DFT results

Rb2LiGaF6 (R-3m) / r²SCAN / pressure dependence ∂νi/∂P of the highest-frequency vibration 6.4 cm-1/GPa / −∂ln ν/∂ln V for the topmost phonon mode 0.56 / min. Grüneisen γ (modes ≥ 50 cm-1) 0.28 / modulus of volume elasticity 47 GPa
monoclinic Ba2ZnSbN (P21/m) / r2SCAN+rVV10 and r2SCAN / strongest infrared line wavenumber 556 1/cm / integrated intensity of the strongest infrared absorption band 1485 km/mol / infrared intensity sum 3813 km/mol / highest LO frequency of the IR-active modes 614 1/cm
LiB6C (Amm2) / r²SCAN / stiffness coefficient c44 161 GPa / stiffness coefficient c55 278 GPa / stiffness coefficient c66 114 GPa
trigonal SrZnVF6 (P312), at T = 300 K / r2SCAN+U / force from third-order IFCs as % of that from second-order IFCs at classical thermal displacements 25 / percentage contribution of four-phonon processes to the scattering of heat-carrying phonons 10 / off-diagonal contribution to lattice thermal conductivity in percent 10
As2Te2S (R-3m), holes / HSE06 + spin-orbit coupling / max. power factor/τ (T = 300 K) 28 ×10¹⁰ W/(m K² s) / max. power factor/τ (T = 600 K) 74 ×10¹⁰ W/(m K² s) / max. power factor/τ (T = 900 K) 110 ×10¹⁰ W/(m K² s)
rhombohedral PrZr3F15 (R3m) / r²SCAN (remark: without LO-TO splitting) / highest-frequency Γ mode without LO–TO splitting 653 1/cm
tetragonal YZnSn2 (P4/nmm) / PBEsol + spin-orbit coupling / superconducting Tc (mu* = 0.10) 1.8 K / superconducting Tc (mu* = 0.16) 0.84 K
behierite (tantalum orthoborate), mobile holes (h⁺) / HSE06 + spin-orbit coupling / S at carrier concentration 1e+18 cm⁻³ and T = 300 K 630 μV K⁻¹ / S at carrier concentration 1e+19 cm⁻³ and T = 300 K 432 μV K⁻¹ / S at carrier concentration 1e+20 cm⁻³ and T = 300 K 237 μV K⁻¹ / S at carrier concentration 1e+21 cm⁻³ and T = 300 K 73 μV K⁻¹